{"formula": "glassy InGaZnO₄", "case": "Ga atom (with a share of the trapped electrons; neighbours O at 1.88, 1.90, 2.05 and 2.16 Å; nearest metal Zn at 2.91 Å; 1.86 Å from the defect) at an O vacancy (charge 0; the missing O was bonded to 1 In, 1 Ga and 1 Zn; nearest metals Zn at 1.6 Å, Ga at 1.9 Å, In at 1.9 Å, Ga at 2.6 Å and Ga at 3.0 Å)", "xc": "r2SCAN", "remark": "a learned potential made the glass", "increase in s-electron count within the atomic sphere relative to the same atom without the defect": 0.06}